First-principles data

| compound | system | functional | remark | result |
|---|---|---|---|---|
| methyl-terminated amorphous SiO2 with residual OH (2.8 Si-CH3 and 1.4 OH per nm²), a model of SiOCH | reaction O-H* + SiMe2(nOct)(NMe2) → O-SiMe2(nOct)* + HNMe2 (SiMe2(nOct)(NMe2) = (dimethylamino)dimethyl(octyl)silane), 2.90 nm² cell, gas at 10 Pa | transition-state theory on r²SCAN+rVV10 | this method missed its lab check on sticking probabilities; one patch of a glass that a learned potential made; the slab may have a lower form | Arrhenius activation energy for reaction from the adsorbed state (250 °C) 0.73 eV; log10(ν / s⁻¹) of the reaction out of the adsorbed state at 250 °C 11.7; log10 of the surface reaction rate constant relative to the adsorbed state, k in s⁻¹, T = 250 °C 4.7; lg(k_rev/s⁻¹), T = 250 °C -0.9; log10 of the reactive sticking probability at 250 °C -6.4 |
| adsorbate-free Cu(111) | intact adsorbed BH3, coverage 1.14 per nm² | r²SCAN on r²SCAN+rVV10 geometries | - | work function (WF) of the surface with the adsorbed species 4.86 eV |